- gaseous SiH2(SiMe3), name: dihydrido(trimethylsilyl)silicon: ωB97M-V//ωB97X-D3(BJ) adiabatic ionization energy 6.93 eV
- gaseous Ta(OMe)4⁺, singlet, cation of: tetramethoxotantalum: ωB97X-D3(BJ) zero-point energy 4.593 eV